Relaxed structures from a DFT study of these cases:
- (tert-butylimido)tris(dimethylamido)tantalum adsorbed on a full inhibitor layer of aniline (bound by aniline → C6H6N* + ½ H2; 5.4 per nm²) on bare Cu(111)
- the reaction [C6H6N]* + Ta(NtBu)(NMe2)3 → NMe2* + [C6H6N]Ta(NtBu)(NMe2)2 (Ta(NtBu)(NMe2)3 = (tert-butylimido)tris(dimethylamido)tantalum) at a full inhibitor layer of aniline (bound by aniline → C6H6N* + ½ H2; 5.4 per nm²) on bare Cu(111)
- the reaction Ta(NtBu)(NMe2)3 → C10H26N4Ta* + H* (by C-H scission; Ta(NtBu)(NMe2)3 = (tert-butylimido)tris(dimethylamido)tantalum) at a full inhibitor layer of aniline (bound by aniline → C6H6N* + ½ H2; 5.4 per nm²) on bare Cu(111)
- (tert-butylimido)tris(dimethylamido)tantalum adsorbed on a full inhibitor layer of aniline (bound by aniline → C6H6N* + ½ H2; 5.4 per nm²), less one molecule per cell, on bare Cu(111)
- the reaction Ta(NtBu)(NMe2)3 → C10H26N4Ta* + H* (by C-H scission; Ta(NtBu)(NMe2)3 = (tert-butylimido)tris(dimethylamido)tantalum) at a full inhibitor layer of aniline (bound by aniline → C6H6N* + ½ H2; 5.4 per nm²), less one molecule per cell, on bare Cu(111)
- the reaction Ta(NtBu)(NMe2)3 → Ta(NtBu)(NMe2)2* + NMe2* (Ta(NtBu)(NMe2)3 = (tert-butylimido)tris(dimethylamido)tantalum) at a full inhibitor layer of aniline (bound by aniline → C6H6N* + ½ H2; 5.4 per nm²), less one molecule per cell, on bare Cu(111)
- the reaction [C6H6N]* + Ta(NtBu)(NMe2)3 → NMe2* + [C6H6N]Ta(NtBu)(NMe2)2 (Ta(NtBu)(NMe2)3 = (tert-butylimido)tris(dimethylamido)tantalum) at a full inhibitor layer of aniline (bound by aniline → C6H6N* + ½ H2; 5.4 per nm²), less one molecule per cell, on bare Cu(111)

They can include metastable forms and reference structures, such as a clean host or a free molecule. Learned potentials proposed many of the starting structures, and made any amorphous part.

A slab (C52Cu108H69N11Ta), relaxed in r2SCAN+rVV10 with the first 54 atoms held:
241
Lattice="13.0813 0 0 -6.5407 11.3288 0 0 0 32.5" pbc="T T F"
Cu 2.907 0 6
Cu 7.267 0 6
Cu 11.628 0 6
Cu 0.727 1.259 6
Cu 5.087 1.259 6
Cu 9.448 1.259 6
Cu -1.454 2.518 6
Cu 2.907 2.518 6
Cu 7.267 2.518 6
Cu 0.727 3.776 6
Cu 5.087 3.776 6
Cu 9.448 3.776 6
Cu -1.454 5.035 6
Cu 2.907 5.035 6
Cu 7.267 5.035 6
Cu -3.634 6.294 6
Cu 0.727 6.294 6
Cu 5.087 6.294 6
Cu -1.454 7.553 6
Cu 2.907 7.553 6
Cu 7.267 7.553 6
Cu -3.634 8.811 6
Cu 0.727 8.811 6
Cu 5.087 8.811 6
Cu -5.814 10.07 6
Cu -1.453 10.07 6
Cu 2.907 10.07 6
Cu 1.454 0 8.056
Cu 5.814 0 8.056
Cu 10.174 0 8.056
Cu -0.727 1.259 8.056
Cu 3.634 1.259 8.056
Cu 7.994 1.259 8.056
Cu 1.454 2.518 8.056
Cu 5.814 2.518 8.056
Cu 10.174 2.518 8.056
Cu -0.727 3.776 8.056
Cu 3.634 3.776 8.056
Cu 7.994 3.776 8.056
Cu -2.907 5.035 8.056
Cu 1.454 5.035 8.056
Cu 5.814 5.035 8.056
Cu -0.727 6.294 8.056
Cu 3.634 6.294 8.056
Cu 7.994 6.294 8.056
Cu -2.907 7.553 8.056
Cu 1.454 7.553 8.056
Cu 5.814 7.553 8.056
Cu -5.087 8.811 8.056
Cu -0.727 8.811 8.056
Cu 3.634 8.811 8.056
Cu -2.907 10.07 8.056
Cu 1.454 10.07 8.056
Cu 5.814 10.07 8.056
Cu 6.538 1.204 10.096
Cu 10.893 1.221 10.069
Cu 2.171 1.275 10.111
Cu -0.008 2.478 10.097
Cu 4.35 2.495 10.082
Cu 8.711 2.508 10.062
Cu 6.49 3.75 10.098
Cu 2.169 3.772 10.099
Cu 10.901 3.755 10.066
Cu 4.314 4.996 10.129
Cu 8.728 5.03 10.089
Cu 0.005 5.054 10.083
Cu -2.215 6.285 10.103
Cu 2.184 6.309 10.128
Cu 6.552 6.276 10.09
Cu 4.355 7.532 10.089
Cu -2.186 8.794 10.074
Cu 2.171 8.791 10.107
Cu -0.027 10.046 10.143
Cu 4.385 10.02 10.091
Cu -4.365 10.053 10.11
Cu -6.525 11.31 10.1
Cu -2.228 11.302 10.119
Cu 2.15 11.316 10.072
Cu -4.36 7.555 10.153
Cu 0.026 7.553 10.152
Cu 6.525 8.736 10.17
Cu 5.106 6.222 12.042
Cu 2.94 10.133 12.015
Cu 5.101 1.21 12.06
Cu 9.452 1.265 12.082
Cu 7.284 2.468 12.064
Cu 11.592 2.483 12.098
Cu 2.949 2.58 12.141
Cu 0.667 3.736 12.052
Cu 9.46 3.728 12.089
Cu 7.261 4.935 12.054
Cu -1.483 5 12.063
Cu -1.435 7.508 12.067
Cu 7.225 9.99 12.084
Cu 5.082 11.314 12.092
Cu 7.266 0.001 12.243
Cu 2.791 0.087 12.16
Cu 0.665 1.27 12.229
Cu 5.113 3.731 12.239
Cu 2.788 5.094 12.173
Cu -3.61 6.252 12.234
Cu 0.691 6.319 12.239
Cu 2.986 7.6 12.171
Cu -3.596 8.82 12.166
Cu 0.787 8.829 12.242
Cu -1.506 10.046 12.153
Cu 7.294 7.413 12.289
Cu 5.129 8.758 12.289
N 1.801 0.766 13.823
N 3.977 3.266 13.802
N -2.63 9.62 13.783
N 0.744 10.166 13.847
H 8.253 4.109 13.923
H -0.563 4.19 13.93
N 1.639 5.774 13.885
N 8.496 6.809 13.894
N 3.973 8.211 13.851
H 5.3 5.812 14.032
H -5.329 9.489 14.042
H -3.076 10.511 14.01
H 3.383 4.044 14.094
H 9.411 0.491 14.183
H 2.212 1.622 14.187
H 2.275 6.489 14.231
H -4.269 7.714 14.235
H 3.525 9.065 14.181
H -0.179 9.865 14.156
H 6.247 1.851 14.291
H -1.596 7.152 14.276
C 1.132 0.137 14.886
C -0.113 4.379 14.909
C 8.37 4.57 14.91
C -5.691 10.098 14.873
C 4.353 2.609 14.992
C 1.02 5.199 15.002
C 8.47 5.962 15.014
C 4.991 6.262 14.982
C 4.326 7.491 15.006
C -2.266 9.071 15.021
C 1.483 10.391 15.019
C 5.555 1.908 15.132
C 2.555 11.291 15.085
C -1.732 7.785 15.157
H 8.37 2.672 15.888
H -1.623 3.249 15.908
H 6.584 8.411 15.91
C 6.761 9.478 15.943
C 0.745 0.871 16.016
H 0.929 1.935 16.04
H 2.605 3.289 16.03
C 8.432 3.745 16.022
C -0.726 3.845 16.032
C 3.524 2.722 16.116
H 5.847 4.649 16.098
H -2.854 10.842 16.101
C 5.315 5.591 16.153
H 0.298 9.025 16.179
C -2.453 9.837 16.187
C 1.094 9.756 16.211
C 9.714 0.258 16.294
H 10.539 0.961 16.305
C 1.518 5.457 16.292
C 8.603 6.497 16.306
C 4.015 8.026 16.264
H 3.545 8.995 16.31
C 5.919 1.374 16.362
H 2.389 6.089 16.405
C -1.428 7.276 16.409
H 8.696 7.57 16.429
H 6.871 0.872 16.461
H -1.065 6.264 16.491
C 0.111 0.254 17.081
C 6.389 10.217 17.058
C 3.883 2.174 17.337
C -0.21 4.093 17.3
C 8.575 4.29 17.293
C 0.918 4.905 17.413
C 8.653 5.674 17.42
C 4.986 6.13 17.392
C 4.334 7.357 17.435
C -2.11 9.335 17.432
C 1.695 10.072 17.417
C 5.09 1.5 17.471
C 2.733 11.001 17.476
C -1.605 8.044 17.553
H -0.181 0.854 17.937
H 5.897 9.731 17.892
H 3.221 2.282 18.19
H 8.628 3.647 18.163
H -0.691 3.685 18.181
H 5.248 5.601 18.3
H 1.354 9.569 18.315
H -2.231 9.968 18.305
H 5.372 1.081 18.429
H 1.338 5.122 18.388
H 8.767 6.129 18.399
H 4.074 7.81 18.387
H 3.205 11.249 18.42
H -1.349 7.634 18.524
H -4.389 10.206 18.867
H 7.087 0.083 19.489
H 1.861 0.516 19.464
H 6.887 2.497 19.554
H 1.303 2.884 19.586
H 3.464 4.238 19.605
C -4.528 10.812 19.771
H -2.935 8.701 20.177
H -5.449 10.456 20.259
C 6.766 0.03 20.538
H 0.449 4.124 20.518
H 2.601 5.525 20.471
C 6.608 2.42 20.616
C 1.08 3.234 20.596
C 3.182 4.606 20.594
H -0.32 10.415 20.658
N -3.386 10.712 20.659
N 5.937 1.166 20.891
H 5.956 3.258 20.856
H 0.521 2.453 21.115
H 4.093 4.85 21.143
C -3.14 9.335 21.05
H 7.53 2.515 21.207
H 1.132 11.304 21.159
C 2.376 3.545 21.353
N 3.153 2.346 21.467
Ta 4.105 0.853 21.624
H -4.006 8.905 21.575
H -2.282 9.258 21.727
H 1.477 5.007 22.691
C 2.034 4.068 22.753
H -0.67 10.461 23.128
H 1.422 3.341 23.289
H 2.948 4.24 23.325
N 4.235 0.396 23.56
C -1.268 10.803 23.979
H 2.73 1.615 24.344
H -1.688 9.913 24.468
C 3.482 0.905 24.685
H -0.573 11.276 24.688
H 2.973 0.093 25.224
H 4.136 1.414 25.407

A slab (C52Cu108H69N11Ta), relaxed in r2SCAN+rVV10 with the first 54 atoms held:
241
Lattice="13.0813 0 0 -6.5407 11.3288 0 0 0 32.5" pbc="T T F"
Cu 2.907 0 6
Cu 7.267 0 6
Cu 11.628 0 6
Cu 0.727 1.259 6
Cu 5.087 1.259 6
Cu 9.448 1.259 6
Cu -1.454 2.518 6
Cu 2.907 2.518 6
Cu 7.267 2.518 6
Cu 0.727 3.776 6
Cu 5.087 3.776 6
Cu 9.448 3.776 6
Cu -1.454 5.035 6
Cu 2.907 5.035 6
Cu 7.267 5.035 6
Cu -3.634 6.294 6
Cu 0.727 6.294 6
Cu 5.087 6.294 6
Cu -1.454 7.553 6
Cu 2.907 7.553 6
Cu 7.267 7.553 6
Cu -3.634 8.811 6
Cu 0.727 8.811 6
Cu 5.087 8.811 6
Cu -5.814 10.07 6
Cu -1.453 10.07 6
Cu 2.907 10.07 6
Cu 1.454 0 8.056
Cu 5.814 0 8.056
Cu 10.174 0 8.056
Cu -0.727 1.259 8.056
Cu 3.634 1.259 8.056
Cu 7.994 1.259 8.056
Cu 1.454 2.518 8.056
Cu 5.814 2.518 8.056
Cu 10.174 2.518 8.056
Cu -0.727 3.776 8.056
Cu 3.634 3.776 8.056
Cu 7.994 3.776 8.056
Cu -2.907 5.035 8.056
Cu 1.454 5.035 8.056
Cu 5.814 5.035 8.056
Cu -0.727 6.294 8.056
Cu 3.634 6.294 8.056
Cu 7.994 6.294 8.056
Cu -2.907 7.553 8.056
Cu 1.454 7.553 8.056
Cu 5.814 7.553 8.056
Cu -5.087 8.811 8.056
Cu -0.727 8.811 8.056
Cu 3.634 8.811 8.056
Cu -2.907 10.07 8.056
Cu 1.454 10.07 8.056
Cu 5.814 10.07 8.056
Cu 8.685 0.024 10.091
Cu 6.529 1.21 10.093
Cu 10.888 1.236 10.074
Cu -0.02 2.468 10.143
Cu 4.346 2.503 10.087
Cu 8.714 2.516 10.061
Cu 6.49 3.75 10.09
Cu 10.91 3.749 10.066
Cu 2.18 3.783 10.114
Cu 4.324 5.004 10.135
Cu 8.742 5.013 10.108
Cu 0.009 5.054 10.09
Cu -2.221 6.278 10.101
Cu 2.189 6.32 10.127
Cu 6.556 6.282 10.081
Cu 0.027 7.548 10.134
Cu 4.365 7.542 10.079
Cu -2.19 8.792 10.077
Cu 2.176 8.807 10.08
Cu -0.037 10.048 10.134
Cu 4.385 10.037 10.071
Cu -4.352 10.06 10.118
Cu -6.518 11.323 10.101
Cu -2.229 11.303 10.133
Cu 2.174 1.284 10.151
Cu -4.357 7.553 10.157
Cu 6.535 8.749 10.167
Cu 7.256 4.939 12.03
Cu 5.118 6.245 12.048
Cu -1.434 7.492 12.039
Cu 2.922 10.172 11.985
Cu 5.09 1.215 12.062
Cu 7.264 2.453 12.051
Cu 0.679 3.742 12.059
Cu 9.462 3.725 12.138
Cu -1.467 5 12.07
Cu 3.026 7.662 12.134
Cu 7.264 10.013 12.075
Cu 5.099 11.319 12.07
Cu 2.818 0.08 12.212
Cu 9.449 1.267 12.159
Cu 11.606 2.495 12.191
Cu 2.964 2.613 12.176
Cu 5.121 3.741 12.248
Cu 2.834 5.154 12.18
Cu 9.438 6.228 12.248
Cu 0.697 6.287 12.247
Cu -3.608 8.801 12.182
Cu 0.798 8.801 12.169
Cu 5.151 8.807 12.244
Cu -1.54 10.032 12.166
Cu 0.68 1.242 12.312
Cu 7.275 7.441 12.286
Cu 0.691 11.307 12.252
H 10.161 2.494 13.144
N 3.914 8.542 13.818
N 0.598 10.063 13.813
N 1.819 0.78 13.929
N 3.977 3.313 13.855
H 7.43 4.226 13.906
N 1.888 5.973 13.854
N 8.367 6.79 13.906
N -2.613 9.369 13.863
H -1.621 6.821 13.989
H 3.431 9.42 14.013
H -0.274 9.566 14.001
H 3.526 4.191 14.107
H 2.333 6.856 14.097
H 5.233 0.917 14.244
H 2.313 1.626 14.205
H 0.728 3.562 14.158
H 6.965 9.792 14.174
H -3.022 10.239 14.197
H 5.189 6.211 14.34
H -4.35 7.67 14.263
H 8.48 0.93 14.553
C 7.741 4.62 14.878
C -1.719 7.34 14.947
C 1.526 5.367 15.048
C 8.206 5.939 14.993
C -2.239 8.641 15
C 1.523 0.084 15.1
C 4.37 2.729 15.063
C 0.933 4.099 15.087
C 4.314 8.051 15.062
C -5.713 10.195 15.108
C 1.135 10.332 15.074
C 5.001 1.482 15.151
C 4.948 6.813 15.219
C 8.323 0.214 15.357
H 7.245 2.775 15.826
H 0.424 8.494 15.931
C 7.634 3.776 15.969
H -0.983 5.645 16.006
C -1.371 6.651 16.097
C 0.902 9.444 16.139
H 3.603 9.782 16.116
H 10.839 3.284 16.205
H 3.602 4.359 16.231
H 6.689 8.514 16.226
C 4.058 8.805 16.221
C 1.98 0.564 16.345
H 11.443 1.127 16.285
H 0.215 2.495 16.264
C 4.1 3.401 16.268
C 0.619 3.496 16.289
C 1.779 6.005 16.279
C 8.525 6.379 16.292
H 2.245 6.983 16.281
C -2.399 9.207 16.275
C 7.189 9.47 16.274
C 5.344 0.946 16.385
H 2.526 1.497 16.384
H -4.21 7.394 16.432
H -2.814 10.202 16.35
H -0.72 11.307 16.427
C 5.283 6.344 16.48
H 5.779 5.389 16.569
C 8.62 0.556 16.666
H 9.018 1.542 16.867
C 7.977 4.223 17.245
C 10.87 3.35 17.292
C 11.582 1.071 17.366
C 8.402 5.544 17.386
C -1.511 7.24 17.35
C -2.039 8.523 17.425
C 1.225 9.786 17.44
C 4.459 2.87 17.495
C 0.87 4.136 17.503
C 1.458 5.397 17.48
C 4.366 8.315 17.477
C -5.416 9.945 17.493
C -4.751 11.167 17.511
H -0.444 0.87 17.573
C 5.085 1.63 17.568
C 4.98 7.076 17.623
H 10.98 0.243 17.742
C 1.803 11.021 17.722
H -2.442 4.297 17.761
N 11.18 2.325 18.017
H 7.857 3.569 18.103
H -1.208 6.702 18.242
H 1.007 9.081 18.237
H 4.13 8.919 18.346
H 2.224 0.22 18.428
H 4.243 3.439 18.395
H 0.633 3.648 18.443
H 1.675 5.92 18.406
H 8.644 5.943 18.365
H -2.173 9.011 18.386
H 7.547 9.349 18.392
H 5.374 1.198 18.519
H 5.24 6.69 18.603
H 2.018 11.321 18.744
H -2.948 6.208 19.84
H 5.313 10.812 19.868
H 1.894 1.834 19.97
H 0.604 0.641 20.072
Ta 11.292 2.311 20.142
H 8.017 4.766 20.12
H 3.766 10.039 20.176
C 1.042 1.507 20.578
C 4.501 10.734 20.599
N 0.078 2.587 20.72
H 1.525 4.111 20.72
N 10.4 3.694 20.77
N 10.421 0.696 20.862
C -2.784 6.116 20.914
H -1.71 6.185 21.099
C 8.235 4.706 21.186
C 0.686 3.753 21.332
H 1.972 11.243 21.282
H -0.043 4.555 21.424
C 9.744 4.787 21.44
H -3.273 6.955 21.413
H 4.91 10.287 21.515
H 1.418 1.177 21.554
H 7.835 3.763 21.564
C 9.271 0.563 21.738
H 7.721 5.527 21.691
H 8.829 1.539 21.924
H 1.08 3.513 22.329
H 9.559 0.114 22.697
C 10.024 4.671 22.944
H -1.984 4.706 23.134
H 9.637 3.726 23.33
H 9.546 5.49 23.485

A slab (C52Cu108H69N11Ta), relaxed in r2SCAN+rVV10 with the first 54 atoms held:
241
Lattice="13.0813 0 0 -6.5407 11.3288 0 0 0 32.5" pbc="T T F"
Cu 2.907 0 6
Cu 7.267 0 6
Cu 11.628 0 6
Cu 0.727 1.259 6
Cu 5.087 1.259 6
Cu 9.448 1.259 6
Cu -1.454 2.518 6
Cu 2.907 2.518 6
Cu 7.267 2.518 6
Cu 0.727 3.776 6
Cu 5.087 3.776 6
Cu 9.448 3.776 6
Cu -1.454 5.035 6
Cu 2.907 5.035 6
Cu 7.267 5.035 6
Cu -3.634 6.294 6
Cu 0.727 6.294 6
Cu 5.087 6.294 6
Cu -1.454 7.553 6
Cu 2.907 7.553 6
Cu 7.267 7.553 6
Cu -3.634 8.811 6
Cu 0.727 8.811 6
Cu 5.087 8.811 6
Cu -5.814 10.07 6
Cu -1.453 10.07 6
Cu 2.907 10.07 6
Cu 1.454 0 8.056
Cu 5.814 0 8.056
Cu 10.174 0 8.056
Cu -0.727 1.259 8.056
Cu 3.634 1.259 8.056
Cu 7.994 1.259 8.056
Cu 1.454 2.518 8.056
Cu 5.814 2.518 8.056
Cu 10.174 2.518 8.056
Cu -0.727 3.776 8.056
Cu 3.634 3.776 8.056
Cu 7.994 3.776 8.056
Cu -2.907 5.035 8.056
Cu 1.454 5.035 8.056
Cu 5.814 5.035 8.056
Cu -0.727 6.294 8.056
Cu 3.634 6.294 8.056
Cu 7.994 6.294 8.056
Cu -2.907 7.553 8.056
Cu 1.454 7.553 8.056
Cu 5.814 7.553 8.056
Cu -5.087 8.811 8.056
Cu -0.727 8.811 8.056
Cu 3.634 8.811 8.056
Cu -2.907 10.07 8.056
Cu 1.454 10.07 8.056
Cu 5.814 10.07 8.056
Cu 8.686 0.024 10.092
Cu 6.53 1.211 10.095
Cu 10.888 1.235 10.077
Cu -0.02 2.468 10.145
Cu 4.345 2.502 10.087
Cu 8.715 2.515 10.064
Cu 6.491 3.749 10.091
Cu 10.909 3.748 10.068
Cu 2.179 3.782 10.114
Cu 4.324 5.003 10.134
Cu 8.743 5.011 10.11
Cu 0.008 5.054 10.092
Cu -2.221 6.277 10.101
Cu 2.189 6.318 10.125
Cu 6.556 6.282 10.082
Cu 0.028 7.548 10.135
Cu 4.366 7.541 10.079
Cu -2.189 8.791 10.075
Cu 2.178 8.806 10.081
Cu -0.035 10.048 10.132
Cu 4.387 10.038 10.073
Cu -4.353 10.06 10.119
Cu -6.519 11.323 10.104
Cu -2.228 11.304 10.131
Cu 2.173 1.283 10.152
Cu -4.358 7.552 10.157
Cu 6.535 8.749 10.167
Cu 7.259 4.939 12.031
Cu 5.118 6.243 12.048
Cu -1.433 7.491 12.039
Cu 2.924 10.172 11.985
Cu 5.09 1.215 12.064
Cu 7.265 2.454 12.055
Cu 0.678 3.743 12.06
Cu 9.462 3.727 12.149
Cu -1.468 5.001 12.073
Cu 3.025 7.655 12.13
Cu 7.263 10.014 12.076
Cu 5.099 11.319 12.079
Cu 2.817 0.084 12.213
Cu 9.45 1.267 12.163
Cu 11.605 2.496 12.195
Cu 2.965 2.613 12.176
Cu 5.121 3.74 12.246
Cu 2.835 5.15 12.177
Cu 9.436 6.231 12.25
Cu 0.701 6.288 12.25
Cu -3.608 8.801 12.177
Cu 0.801 8.8 12.168
Cu 5.149 8.806 12.244
Cu -1.538 10.032 12.158
Cu 0.692 11.307 12.249
Cu 0.679 1.243 12.315
Cu 7.272 7.443 12.286
H 10.16 2.494 13.148
N 3.912 8.52 13.817
N -2.605 9.368 13.849
N 0.591 10.062 13.807
N 1.816 0.796 13.937
N 3.977 3.321 13.857
H 7.293 4.291 13.923
N 1.901 5.964 13.859
N 8.349 6.812 13.907
H -1.629 6.809 13.991
H 3.418 9.394 14.002
H -0.281 9.563 13.99
H 3.529 4.202 14.103
H 2.349 6.846 14.102
H 2.31 1.643 14.213
H 0.767 3.543 14.152
H 6.962 9.815 14.167
H -3.009 10.24 14.184
H 5.225 0.925 14.261
H -4.35 7.685 14.264
H 5.213 6.204 14.396
H 8.429 0.951 14.556
C 7.686 4.653 14.879
C -1.718 7.338 14.945
C 1.521 5.363 15.047
C 8.199 5.954 14.99
C -2.225 8.645 14.988
C 1.536 0.09 15.104
C 4.368 2.744 15.069
C 0.934 4.093 15.081
C 4.313 8.051 15.069
C -5.695 10.197 15.101
C 1.114 10.34 15.073
C 4.993 1.494 15.165
C 4.96 6.824 15.259
C 8.28 0.231 15.359
H 7.195 2.806 15.823
H 0.427 8.491 15.924
H 11.358 1.101 15.957
C 7.618 3.793 15.959
H -1.018 5.638 16.02
C -1.382 6.654 16.101
C 0.89 9.446 16.135
H 3.554 9.785 16.074
H 0.174 2.503 16.247
H 3.614 4.39 16.227
H 6.748 8.482 16.194
C 4.038 8.826 16.209
H 10.861 3.271 16.28
C 4.103 3.426 16.27
C 0.575 3.505 16.277
C 1.75 6.007 16.281
C 8.585 6.368 16.279
H 2.227 6.98 16.289
C -2.374 9.224 16.256
C 7.242 9.442 16.252
H -2.774 10.225 16.321
C 1.993 0.56 16.354
C 5.332 0.964 16.402
H 2.518 1.505 16.404
H -4.122 7.373 16.416
C 5.293 6.392 16.535
H -0.736 11.324 16.451
C 8.566 0.576 16.67
H 5.8 5.445 16.652
H 8.947 1.567 16.872
C 11.588 0.874 17.001
H 12.657 0.67 17.103
C 8.046 4.208 17.22
C -1.518 7.254 17.35
H 4.502 11.31 17.3
C 10.912 3.132 17.359
C 8.511 5.515 17.364
C -2.025 8.546 17.413
C 1.206 9.79 17.438
C 4.456 2.899 17.501
C 0.771 4.163 17.491
C 1.38 5.416 17.476
C 4.344 8.376 17.48
C -5.334 9.892 17.468
C -4.704 11.131 17.508
C 5.072 1.655 17.581
C 4.976 7.149 17.659
C 1.763 11.034 17.723
N 11.222 1.992 17.878
H 10.688 3.979 17.997
H 7.962 3.539 18.069
H -1.242 6.713 18.249
H 0.999 9.081 18.233
H 8.832 5.888 18.332
H 4.083 9.001 18.328
H 7.676 9.262 18.347
H 2.286 0.168 18.427
H 4.243 3.475 18.397
H 0.47 3.704 18.424
H 1.566 5.949 18.403
H -2.153 9.044 18.369
H 5.352 1.222 18.535
H 5.234 6.788 18.649
H 8.51 0.005 18.746
H 0.98 1.385 19.635
H 7.311 2.323 19.718
H 5.685 9.342 19.85
H 6.665 10.791 19.94
Ta 11.262 1.644 19.996
H 8.422 4.598 20.031
H 1.678 2.919 20.1
C 5.849 10.256 20.431
C 1.026 2.112 20.454
H 3.301 9.434 20.481
N 4.635 11.062 20.479
N 9.813 2.375 20.682
C 7.393 2.187 20.796
N -0.3 2.619 20.782
H 7.43 1.115 21.002
C 8.54 4.396 21.095
C 3.54 10.322 21.08
H 2.651 10.945 21.143
H 1.503 1.631 21.317
H 6.494 2.595 21.264
C 8.641 2.888 21.344
H 0.315 4.559 21.308
H 9.44 4.904 21.447
H 6.176 9.975 21.44
H 7.677 4.812 21.62
C -0.246 3.715 21.729
H -1.252 4.05 21.97
H 3.806 9.981 22.09
H 0.259 3.411 22.655
C 8.776 2.615 22.847
H 8.868 1.543 23.031
H 9.664 3.109 23.245
H 7.9 2.987 23.382
